Calculations on the band of the torsion of OH bonded to Si (one mode per cell) at the reacting site before the step O-H* + Si(nPr)(OMe)3 → O-Si(OMe)3* + C3H8 on amorphous SiO2 with 4.1 OH per nm² (1.5 nm² cell) with r2SCAN+rVV10 (remark: such values missed their lab check in r2SCAN+rVV10; one small patch, and a learned potential made the glass; less sure, as it couples to atoms that were held) yield a harmonic frequency of 504 cm⁻¹ and a harmonic vibrational frequency upon H-to-D isotopic substitution of 365 cm⁻¹.